- rhombohedral ZnSe (space group R3m): r2SCAN density 5.270 g/cc, average nearest-neighbour interatomic distance 2.452 angstrom, length of lattice vector a 4.000 angstrom, lattice parameter c 49.23 angstrom, avg. NN distance at the Se site (4 neighbors) 2.454 angstrom; vs measured: ZnSe (zincblende, F-43m): density = 5.262 g/cm³
- tetragonal Ti<sub>3</sub>Mo<sub>2</sub>Al (space group P4/mmm): OFR2 volume 16 Å3/atom
- LaPt4Pd (space group F-43m): PET-MAD-S 1.6 (machine-learned potential) (remark: without LO-TO splitting) highest-frequency Γ mode without LO–TO splitting 232 1/cm
- monoclinic MgCd<sub>3</sub>S<sub>3</sub>Se (space group Pm): PET-MAD-S 1.6 (machine-learned potential) volume 25 Å3/atom
- tetragonal ZrPbO<sub>4</sub> (space group I4<sub>1</sub>md): r2SCAN (remark: without LO-TO splitting) highest-frequency Γ mode without LO–TO splitting 730 1/cm
- trigonal Zn<sub>3</sub>STe<sub>2</sub> (space group P3m1): r2SCAN orientationally averaged effective hole mass (harmonic average) 0.255 mₑ
- Mg2ZnCdTe4 (space group Pm): PBEsol average electronic part of the relative permittivity 6.985, static refractive index n(0) averaged over directions 2.643
- tetragonal Y<sub>3</sub>AgGa<sub>2</sub> (space group P4/mmm): r2SCAN D(E) averaged from about 0.2 eV below to about 0.2 eV above E<sub>F</sub> 0.613 states/eV per atom
- tetragonal NbW (space group P4/nmm): r2SCAN density 13.66 g/cc, average nearest-neighbour interatomic distance 2.776 angstrom, length of lattice vector a 3.216 angstrom, lattice parameter c 6.506 angstrom, avg. NN distance at the Nb site (14 neighbors) 2.993 angstrom
- CaLa2Au (space group R-3m): r2SCAN+rVV10 D(E) averaged from about 0.2 eV below to about 0.2 eV above E<sub>F</sub> 1.279 states/eV per atom, mean Fermi speed 2.145 10⁵ m/s
- Al3PAs2 (space group P3m1): PBEsol on HSE06 bands + spin-orbit coupling spherically averaged electron mobility μ<sub>n</sub> (300 K) 494.4 cm²/(V s), in-plane (basal) electron mobility at 300 K 497.6 cm²/(V s), c-axis electron mobility μ<sub>n</sub> (300 K) 488.1 cm²/(V s), average electron mobility in the strained plane at 300 K 497.6 cm²/(V s), electron drift mobility at 300 K, perpendicular to the strain plane 488.1 cm²/(V s), orientation-averaged mobility of holes at 300 K 235.6 cm²/(V s)
- monoclinic Pb<sub>2</sub>MgSnS<sub>4</sub> (space group P2/m): PET-OMAD-S (machine-learned potential) volume 23 Å3/atom
- tetragonal ZrNi<sub>2</sub>Si<sub>2</sub> (space group I4/mmm), +2.4% biaxial strain in (001), no Poisson relaxation: SevenNet-l3i5 (machine-learned potential) (remark: without LO-TO splitting) highest-frequency Γ mode without LO–TO splitting 447 1/cm
- ScWV4 (space group F-43m): PBEsol calculated energy gap 0.0 eV
- monoclinic Ba<sub>2</sub>Ag<sub>5</sub>BiSe<sub>3</sub>S<sub>3</sub> (space group Cm): PET-MAD-S 1.6+D3(BJ) (machine-learned potential) G<sub>Hill</sub> 20.24 GPa, isotropic Young's modulus in the Voigt–Reuss–Hill (VRH) scheme 53.73 GPa, ω<sub>max</sub>(Γ) of the simulation cell 291.6 1/cm, excess enthalpy over a mechanical mixture of C2/m Ba<sub>2</sub>Ag<sub>5</sub>BiS<sub>6</sub> and C2/m Ba<sub>2</sub>Ag<sub>5</sub>BiSe<sub>6</sub> 7.089 meV/atom, VRH Poisson's ratio 0.328, polycrystalline P-wave velocity 3.464 km s⁻¹
- hexagonal LaIrZn (space group P-6m2), uniaxial [1-100] strain of +0.8%: HSE06 D(E) averaged from about 0.2 eV below to about 0.2 eV above E<sub>F</sub> 0.407 states/eV per atom, mean Fermi speed 4.916 10⁵ m/s, elastic strain energy -0.090 meV/atom, σ<sub>uniaxial</sub> (tensile > 0) -0.407 GPa